Calculated properties

monoclinic HfO2, pair made of a native oxygen interstitial and a hydrogen interstitial, M_tot = 1 μ_B at q = -2, M_tot = 0 μ_B at q = -3, metastable state at q = -3 by HSE06 (remark: one charge is never the lowest (negative U); the pair isn't bound at some charges; the host also self-traps holes; such energies were too low in their lab check) → vertical emission energy if radiative (hole capture at charge -3) 0.94 eV